crystal & symmetry & system & method & remark & result & measured \\
\hline
ordered InP$_{0.75}$Sb$_{0.25}$ & I$\bar{4}$2m & $\mathrm{H_{i}}^{×}$ defect, 32-atom cell, from the pure elements & PBE & doubtful: it includes the strain energy of another functional's geometry & formation energy 1.54 eV & - \\
MgCdZn2O4 & Cm & Fe substituting for Zn (site 2 of 2), 1 in 8 & PBE & - & substitution energy 1.07 eV & - \\
Sc2AlN3 & Immm & (001) surface, 18.3 Å film & PBEsol & - & electron affinity 2.80 eV & - \\
CdInAlO$_4$ & Imma & $\mathrm{N_{O}}$ defect (next to 1 Al, 1 Cd and 2 In), 1 in 16 & MACE-MPA-0 (machine-learned potential) & - & substitution energy 4.50 eV & - \\
GaAlAsSb & Pmm2 & - & PET-OMAD-S (machine-learned potential) & - & volume 25.7 Å³/atom & - \\
2H-CdI$_2$ & P$\bar{3}$m1 & - & PBE & doubtful: it includes the strain energy of another functional's geometry & formation energy -0.69 eV/atom & formation enthalpy = -204 kJ/mol (CdI2 type) \\
ordered InSe$_{0.5}$S$_{0.5}$ & P$\bar{3}$m1 & - & PET-OMat-S (machine-learned potential) & doubtful: it includes the strain energy of another functional's geometry & formation energy -0.51 eV/atom & - \\
CdHgZr$_2$S$_6$ & R32 & - & PET-MAD-S 1.6 (machine-learned potential) & doubtful: the cell and its end members may not have kept one structure & energy of mixing from HgZrS3 and CdZrS3 in the R-3c structure 0.930 meV/atom & - \\